Simulation summary

compound & space group & case & experiment & method & remark & ionization potential [eV] \\
\hline
wurtzite AlP (10-10) surface & P6₃mc, No. 186 & 6.7 Å thick & - & vdW-DF-cx & - & 5.84 \\
CuPt-ordered GaP₀.₅As₀.₅ (11-20) surface & - & 4.0 Å thick & - & PBE & - & 5.40 \\
Ge₄H & - & 2D sheet & - & r2SCAN & - & 4.58 \\
HfSn2S6 & R-3 & sheet, 1 layer & - & PBE & - & 6.79 \\
ZnGeN2 & R3m & (11-20) surface, 6.4 Å film & - & PBE & - & 5.62 \\
ordered In₀.₅Ga₀.₅S (100) surface & Pmn2₁, No. 31 & 9.4 Å thick & - & PBEsol & - & 5.76 \\
ordered MoS₀.₅Se₁.₅ & Cm, No. 8 & 2D sheet, 2-layer-thick film & - & HSE06@PBE & doubtful & 4.91 \\
stishovite (SiO2) & P42/mnm & (001) surface, 4.0 Å film & SiO2 (amorphous): ionisation energy 9.4 eV & PBEsol & - & 6.95 \\
HfSeS & - & sheet & - & vdW-DF-cx & - & 5.92 \\
4H-SiC & P63mc & (10-10) surface, 5.4 Å film, hydrogen-capped & - & PBE & - & 5.12 \\
Au₂MgSiS₄ & Pmn2₁, No. 31 & 2D sheet, 2-layer-thick film & - & PBE+D3(BJ) & - & 5.32 \\
BiLiCl₂Br₂ & Cmmm, No. 65 & 2D sheet, 2-layer-thick film & - & PBE0@PBE & - & 7.76 \\
beta-AlNaO₂ (010) surface & - & 10.6 Å thick & - & PBEsol & - & 5.69 \\
CaCl2-type CaBr₂ (001) surface & - & 8.6 Å thick & - & HSE06 & - & 7.65 \\
Al₂GaAs₃ (100) surface & Imm2, No. 44 & 4.0 Å thick & - & HSE06 & - & 5.97 \\
Al₂GaN₃ (11-20) surface & P-3m1, No. 164 & 8.7 Å thick & - & r2SCAN & - & 4.83 \\